Crystal	System	Functional	Remark	Result
low-density a-InGaZnO$_4$ model with ρ = 5.53 g·cm⁻³	O atom (bonded to 2 In and 1 Zn at 1.93 to 2.05 Å), quenched structure 7, no defects	LAK on r2SCAN geometries	such values missed their lab check; a learned potential made the glass	C_Q (e²qQ/h) of ¹⁷O 5.02 MHz
the gas-phase dissociative ionization e⁻ + MoCl2(CO) → MoCl(CO)⁺ + Cl + 2 e⁻	-	B2GP-PLYP-D3(BJ)//ωB97X-D3(BJ)	not checked against measurements; a ground state's spin is unsure	thermochemical threshold at 0 K 11.53 eV